Calculations on AgBr<sub>2</sub>Cl<sub>5</sub> [P1, No. 1] with r2SCAN+rVV10 shifted to the HSE06 gap yield a refractive index at 589 nm (at 25° from b) of 1.75, a refractive index at 589 nm (at 37° from c) of 2.45 and a refractive index at 589 nm (at 40° from a) of 3.11. Calculations on Pr2O2BrCl [P4mm] with r2SCAN shifted to the HSE06 gap yield a refractive index at 589 nm (across c) of 2.08 and a refractive index at 589 nm (along c) of 2.03. Calculations on CoTiTeO<sub>6</sub> [P-31c, No. 163] with r2SCAN+U shifted to the HSE06 gap yield a refractive index at 589 nm (across c) of 2.27 and a refractive index at 589 nm (along c) of 2.09. With r2SCAN+U shifted to the HSE06 gap, we obtain for Fe<sub>7</sub>O<sub>8</sub> [P-1, No. 2] a refractive index at 589 nm (at 54° from b) of 2.02, a refractive index at 589 nm (at 43° from b) of 2.36 and a refractive index at 589 nm (at 24° from a) of 2.41.